[GW (G₀W₀@HSE06)] Pb₂ZrSnO₆ (lead zirconium tin oxide) (space group P4/mmm): onset of strong absorption (10 per μm) = 4.527 eV, reflectance at 589 nm = 16.77 %, refractive index at 589 nm = 2.387, extinction coefficient at 589 nm = 0.000, refractive index at 193 nm = 2.473, extinction coefficient at 193 nm = 1.297
[SOGGA11-X] Mg₂Cd₂S₂TeSe (space group Pm): onset of strong absorption (10 per μm) = 5.161 eV, reflectance at 589 nm = 12.49 %, refractive index at 589 nm = 2.093, extinction coefficient at 589 nm = 0.000, refractive index at 193 nm = 2.978, extinction coefficient at 193 nm = 0.913
[GGA-PBEsol] LiAgAl₂Sn₂Se₈ (space group Imm2): onset of strong absorption (10 per μm) = 2.110 eV, reflectance at 589 nm = 29.58 %, refractive index at 589 nm = 3.313, extinction coefficient at 589 nm = 0.467, refractive index at 193 nm = 1.615, extinction coefficient at 193 nm = 2.126
[GGA-PBEsol] Rb₂CdGeSe₄ (space group I-4), on the lattice of K2CdGeSe4: onset of strong absorption (10 per μm) = 2.320 eV, reflectance at 589 nm = 25.55 %, refractive index at 589 nm = 3.041, extinction coefficient at 589 nm = 0.097, refractive index at 193 nm = 1.889, extinction coefficient at 193 nm = 1.742
[TASK] Ca3Ga2O6 (space group I4/mmm), +1% uniaxial strain along [100]: onset of strong absorption (10 per μm) = 5.995 eV, reflectance at 589 nm = 8.180 %, refractive index at 589 nm = 1.801, extinction coefficient at 589 nm = 0.000, refractive index at 193 nm = 2.062, extinction coefficient at 193 nm = 0.187
[CAM-B3LYP] Sc₄P₂SbAsO₁₆ (space group Immm): onset of strong absorption (10 per μm) = 8.787 eV, reflectance at 589 nm = 7.976 %, refractive index at 589 nm = 1.787, extinction coefficient at 589 nm = 0.000, refractive index at 193 nm = 1.964, extinction coefficient at 193 nm = 0.003
[r²SCAN] B₆As₅Sb (space group Pm): onset of strong absorption (10 per μm) = 3.346 eV, reflectance at 589 nm = 29.12 %, refractive index at 589 nm = 3.344, extinction coefficient at 589 nm = 0.004, refractive index at 193 nm = 2.473, extinction coefficient at 193 nm = 3.619
[HSE] CaWO4 (space group I41/a): onset of strong absorption (10 per μm) = 6.050 eV, reflectance at 589 nm = 11.20 %, refractive index at 589 nm = 2.006, extinction coefficient at 589 nm = 0.000, refractive index at 193 nm = 3.027, extinction coefficient at 193 nm = 0.931 [experiment: refractive index = 1.918 (scheelite, at 589 nm)]